Simulation summary

According to r²SCAN, Al3 Mo1 Nb1 Si3 Ti1 [Fdd2, no. 43] has a total magnetic moment per atom of 0.00 μB/atom.

At the r²SCAN level, Fe7Pd3 [C2/m] shows a total magnetic moment per atom of 2.12 μB/atom.

At the PBEsol level, O23 Ti12 [C2/m, no. 12] shows a total magnetic moment per atom of 0.00 μB/atom.

At the r²SCAN+rVV10 level, ordered InW₁.₅Mo₁.₅S₃ [P-6, no. 174] shows a total magnetic moment per atom of 0.00 μB/atom.

At the HSEsol level, Cd8 Mg7 Sn1 Te32 Zn16 [P1, no. 1] shows a total magnetic moment per atom of 0.00 μB/atom.

According to r²SCAN, Ni1 O2 Sr1 [Pnma, no. 62] has a total magnetic moment per atom of 0.00 μB/atom.

According to r²SCAN, N2 Ti3 [Fddd, no. 70] has a total magnetic moment per atom of 0.00 μB/atom.

According to r²SCAN, As1 Ga2 Sb1 Se2 [Pbam, no. 55] has a total magnetic moment per atom of 0.00 μB/atom.

According to HSE06, N4 Th1 Zr2 [Cmcm, no. 63] has a total magnetic moment per atom of 0.00 μB/atom.

According to r²SCAN+rVV10, Ag2 Cd1 S2 Se2 Sn1 [P2₁, no. 4] has a total magnetic moment per atom of 0.00 μB/atom.

At the r²SCAN level, Mo8Ge8Si7As [I4mm] shows a total magnetic moment per atom of 0.00 μB/atom.

At the r²SCAN+rVV10 level, Cu1 N12 Na11 O12 Si12 [P1, no. 1] shows a total magnetic moment per atom of 0.00 μB/atom.

According to r²SCAN, Ca15 Ir8 Na1 O48 Ta8 [P1, no. 1] (remark: the magnetic order is undecided) has a total magnetic moment per atom of 0.01 μB/atom.

According to r²SCAN, Mn6 O8 Sn1 [Fm-3m, no. 225] has a total magnetic moment per atom of 0.00 μB/atom.

According to r²SCAN, Na2 Nb1 O6 Ru1 [I2₁2₁2₁, no. 24] has a total magnetic moment per atom of 0.00 μB/atom.

At the r²SCAN+rVV10 level, As4 Mg1 [P4₁2₁2, no. 92] shows a total magnetic moment per atom of 0.00 μB/atom.

At the r²SCAN level, Ag1 Ca3 Si3 [C2/m, no. 12] shows a total magnetic moment per atom of 0.00 μB/atom.

According to r²SCAN, As3 Ba2 Cu4 P2 Ru2 [I4/mmm, no. 139] has a total magnetic moment per atom of 0.00 μB/atom.

At the PBEsol level, C13 Hf11 Sc3 [R-3m, no. 166] shows a total magnetic moment per atom of 0.00 μB/atom.

At the r²SCAN+U level, LiMg2NiO4 [Cmce] (remark: the magnetic order is undecided) shows a total magnetic moment per atom of 0.00 μB/atom.

According to r²SCANh, O9 Ta3 Y1 [P2₁/m, no. 11] has a total magnetic moment per atom of 0.00 μB/atom.

At the r²SCAN level, Cu1 Ge3 Ni2 [Cmmm, no. 65] shows a total magnetic moment per atom of 0.00 μB/atom.

According to r²SCAN, Hf4Ta4Si9P3S4 [P4mm] has a total magnetic moment per atom of 0.00 μB/atom.

At the r²SCAN level, Ag1 Al4 Ga7 Ti4 [Pmmm, no. 47] shows a total magnetic moment per atom of 0.00 μB/atom.